DFT results

Experimentally, AlCo (Pm-3m) has a density of 6.04 g/cm³ (given as specific gravity).
Task: estimate the DFT (PBEsol) result for AlCo (space group R-3m).
Answer: theoretical density 5.968 g/cm3, mean NN distance 2.465 angstrom, unit-cell parameter a 2.683 angstrom, c-axis length 11.51 angstrom and average Co-site bond length (12 nearest neighbors) 2.574 angstrom

Q: What does DFT (PBEsol) give for Hf3N7Ti4 (space group C2/m)?
A: The theoretical density is 9.506 g/cm3, the mean NN distance is 2.137 angstrom, the unit-cell parameter a is 10.20 angstrom, the length of lattice vector b is 3.078 angstrom, the c-axis length is 9.230 angstrom and the interaxial angle β in the conventional cell is 95.78 deg.

Task: estimate the DFT (PBEsol) result for AlGa3N4 (space group P3m1).
Answer: theoretical density 5.444 g/cm3, mean NN distance 1.924 angstrom, unit-cell parameter a 3.164 angstrom, c-axis length 10.28 angstrom and average Al-site bond length (4 nearest neighbors) 1.910 angstrom

Q: What does DFT (PBEsol) give for Au2In2O3Te3 (space group C2)?
A: The theoretical density is 8.204 g/cm3, the mean NN distance is 2.311 angstrom, the unit-cell parameter a is 14.28 angstrom, the length of lattice vector b is 3.906 angstrom, the c-axis length is 10.38 angstrom and the interaxial angle β in the conventional cell is 132.5 deg.

Q: What does DFT (r2SCAN) give for Cd3Li (space group P63/mmc)?
A: The theoretical density is 7.288 g/cm3, the mean NN distance is 2.976 angstrom, the unit-cell parameter a is 6.120 angstrom, the c-axis length is 4.835 angstrom and the average Cd-site bond length (12 nearest neighbors) is 3.030 angstrom.

As measured, As2Mg3 (P-3m1) has a = 4.26, c = 6.738 Å (hexagonal high-temperature modification). As measured, As2Mg3 (phase not stated) has a density of 3.15 g/cm³ (298 K).
Task: estimate the DFT (r2SCAN) result for trigonal As2Mg3.
Answer: theoretical density 3.506 g/cm3, mean NN distance 2.660 angstrom, unit-cell parameter a 4.256 angstrom, c-axis length 6.727 angstrom and average As-site bond length (7 nearest neighbors) 2.755 angstrom

Task: estimate the DFT (r2SCAN) result for B6N5Sb (space group Cm).
Answer: theoretical density 4.412 g/cm3, mean NN distance 1.612 angstrom, unit-cell parameter a 9.691 angstrom, length of lattice vector b 2.629 angstrom, c-axis length 8.064 angstrom and interaxial angle β in the conventional cell 109.9 deg

Task: estimate the DFT (PBEsol) result for HfO5W (space group Pm).
Answer: theoretical density 7.711 g/cm3, mean NN distance 1.895 angstrom, unit-cell parameter a 3.875 angstrom, length of lattice vector b 3.795 angstrom, c-axis length 6.558 angstrom and interaxial angle β in the conventional cell 98.99 deg

Q: What does DFT (PBEsol) give for As2CdTi (space group R3m)?
A: The theoretical density is 5.154 g/cm3, the mean NN distance is 2.460 angstrom, the unit-cell parameter a is 4.284 angstrom, the c-axis length is 18.86 angstrom and the average distance from the As site to its first coordination shell is 2.859 angstrom.

Measurements on unstrained OSnSr3 (perovskite type, Pm-3m) find a density of 4.78 g/cm³.
Task: estimate the DFT (PBE) result for antiperovskite OSnSr3 (-2% uniaxial strain along [110]).
Answer: theoretical density 4.812 g/cm3, mean NN distance 2.779 angstrom, shortest bond length from Sr to its first coordination sphere 2.567 angstrom, distance from Sr to its farthest first-shell neighbor 2.604 angstrom and mean transverse strain ε_trans 0.379 %

Q: What does DFT (r2SCAN) give for C5Ta3W2 (space group C2/m)?
A: The theoretical density is 14.80 g/cm3, the mean NN distance is 2.167 angstrom, the unit-cell parameter a is 9.907 angstrom, the length of lattice vector b is 4.416 angstrom, the c-axis length is 7.000 angstrom and the interaxial angle β in the conventional cell is 134.7 deg.

Task: estimate the DFT (PBEsol) result for C7Sn (space group Cm).
Answer: theoretical density 4.084 g/cm3, mean NN distance 1.531 angstrom, unit-cell parameter a 9.241 angstrom, length of lattice vector b 2.528 angstrom, c-axis length 7.593 angstrom and interaxial angle β in the conventional cell 111.6 deg

Q: What does DFT (PBEsol) give for Ca2In2O5 (space group I4/mmm)?
A: The theoretical density is 4.854 g/cm3, the mean NN distance is 2.202 angstrom, the unit-cell parameter a is 5.880 angstrom, the c-axis length is 7.715 angstrom and the min. NN distance for In is 1.945 angstrom.

Task: estimate the DFT (PBEsol) result for Ag2LaMn (space group P4/mmm).
Answer: theoretical density 8.389 g/cm3, mean NN distance 2.874 angstrom, unit-cell parameter a 3.300 angstrom, c-axis length 7.444 angstrom and average Ag-site bond length (13 nearest neighbors) 3.085 angstrom

Q: What does rVV10 give for Au2CdO4Sn (space group P4mm)?
A: The theoretical density is 8.770 g/cm3, the mean NN distance is 2.220 angstrom, the unit-cell parameter a is 4.307 angstrom, the c-axis length is 7.033 angstrom and the average Au-site bond length (4 nearest neighbors) is 2.191 angstrom.

Q: What does DFT (LDA) give for Cu2GaO4Sc (space group P-3m1)?
A: The theoretical density is 5.590 g/cm3, the mean NN distance is 1.860 angstrom, the unit-cell parameter a is 3.050 angstrom, the c-axis length is 11.27 angstrom and the average Ga-site bond length (6 nearest neighbors) is 2.008 angstrom.

Task: estimate the DFT (PBEsol) result for FeCuSi2 (space group Pmn21).
Answer: theoretical density 5.935 g/cm3, mean NN distance 2.293 angstrom, unit-cell parameter a 3.098 angstrom, length of lattice vector b 5.373 angstrom, c-axis length 5.901 angstrom and average Fe-site bond length (10 nearest neighbors) 2.512 angstrom

Q: What does DFT (r2SCAN) give for Ir5Y (space group P6/mmm)?
A: The theoretical density is 16.91 g/cm3, the mean NN distance is 2.697 angstrom, the unit-cell parameter a is 5.250 angstrom, the c-axis length is 4.319 angstrom and the average Y-site bond length (18 nearest neighbors) is 3.276 angstrom.

Experiment gives HgS (F-43m) a density of 7.7 g/cm³ (zincblende, 300 K) and a = 5.852 Å (β).
Q: What does DFT (PBEsol) give for β-HgS?
A: The theoretical density is 7.583 g/cm3, the mean NN distance is 2.548 angstrom, the unit-cell parameter a is 5.885 angstrom and the average Hg-site bond length (4 nearest neighbors) is 2.548 angstrom.

Q: What does DFT (PBEsol) give for Cu3KMnS4 (space group P-43m) (-0.75% biaxial strain in the (001) plane)?
A: The theoretical density is 3.743 g/cm3, the mean NN distance is 2.297 angstrom, the shortest bond length from Mn to its first coordination sphere is 2.157 angstrom, the distance from Mn to its farthest first-shell neighbor is 2.157 angstrom and the lattice strain perpendicular to the (001) planes is 1.291 %.

Q: What does DFT (PBEsol) give for ordered PbTe0.75Se0.25 (space group Pm-3m) (+1% uniaxial strain along [110])?
A: The theoretical density is 8.341 g/cm3, the mean NN distance is 3.175 angstrom, the shortest bond length from Se to its first coordination sphere is 3.175 angstrom, the distance from Se to its farthest first-shell neighbor is 3.181 angstrom and the mean transverse strain ε_trans is -0.340 %.

Q: What does DFT (PBEsol) give for Fe5Pd (space group P-3m1) (remark: not the ground state)?
A: The theoretical density is 8.777 g/cm3, the mean NN distance is 2.561 angstrom, the unit-cell parameter a is 2.561 angstrom, the c-axis length is 25.69 angstrom and the average Fe-site bond length (12 nearest neighbors) is 2.568 angstrom.

Q: What does DFT (PBE) give for O8Si2SnTi (space group Pmmn)?
A: The theoretical density is 4.951 g/cm3, the mean NN distance is 1.823 angstrom, the unit-cell parameter a is 6.291 angstrom, the length of lattice vector b is 6.390 angstrom and the c-axis length is 5.852 angstrom.

Q: What does PBE+D3(BJ) give for STeW (space group R3m)?
A: The theoretical density is 9.244 g/cm3, the mean NN distance is 2.523 angstrom, the unit-cell parameter a is 3.327 angstrom, the c-axis length is 19.31 angstrom and the average W-site bond length (6 nearest neighbors) is 2.571 angstrom.